DFT results

According to r2SCAN+rVV10, the (010) surface of AlSb3O6 [Cmc21] (remark: the crystal distorts in a learned potential) has a χ (semilocal DFT) of 2.91 eV and a semi-local DFT ionization potential (IP) of 6.31 eV.
At the r²SCAN level, Mg5Ag3(210) surface [I4/mcm] shows a surface formation energy of 0.99 J m-2.
According to r2SCAN+rVV10, the (101) surface of Pd2SnBi [Pmmn] has a surface formation energy of 1.05 J m-2.
At the r2SCAN+rVV10 level, Gd3BiO3 [C2/m] shows a total magnetic moment per atom of 0.00 Bohr magnetons per atom.
At the r2SCAN+rVV10 level, Sc5Te8 [C2/m] shows an elongation of the equilibrium morphology of 1.11, a flatness of the Wulff construction of 1.029, a percentage area of the main crystallographic form in the equilibrium habit of 43 %, an area-averaged γ of the equilibrium crystal shape (ECS) of 0.54 J m-2, a formation energy at a particle size of 5 nm of -1.225 eV per atom and a particle sphericity from the Wulff construction of 0.92.
At the r2SCANh level, Ag8Al7O12(AsO4) [P1] shows a volume per atom of 12.7 Å³ per atom.
At the r²SCAN level, RbLaSiS4 [Pnma] shows a minimum energy spacing between the highest and second-highest valence bands near the band edge of 0.00 eV, an effective hole mass mh* along the direction of smallest mass of 0.34 mₑ, a magnitude of the exchange splitting of the valence band edge of 0.00 eV and a separation ΔE between the top valence band and the next lower band at the hole band edge of 0.02 eV.
According to derived from HSE06, and from the study of doping limits (r2SCAN+rVV10, against HSE06's band edges), In2GeSe [I-42d] has a width of the Fermi-level window between the doping limits of 0.81 eV.
According to r²SCAN, Mn2RuGe [I-4m2] has a bulk modulus K of 149 GPa.
According to r²SCAN, Dy4Hg [I4/mmm] (remark: 4f moments left out) has a largest atomic magnetic moment of 0.28 Bohr magnetons, a net magnetization of 0.09 T and a magnitude of the spin polarization at the Fermi level of 22 %.
At the r2SCAN+rVV10 level, Mg3NF3 [Pm-3m] shows a bulk modulus K of 122 GPa.
At the r²SCAN level, NdFe2Si2 [I4/mmm] shows a volume per atom of 16.5 Å³ per atom.
At the r2SCAN+rVV10 level, BiCo2O6(2-1-12) surface [P-31m] shows a surface formation energy of 1.23 J m-2.
According to r2SCAN+U, the (011) surface of LiCdVO4 [Cmcm] has a surface formation energy of 0.66 J m-2.
According to r2SCAN+rVV10, NaInSe2 [R-3m] (non-spin-polarized) has a ΔHf of -1.01 eV per atom.
At the HSE06 level, CaYIO6 [P-31c] shows a calculated lowest direct bandgap of 4.79 eV.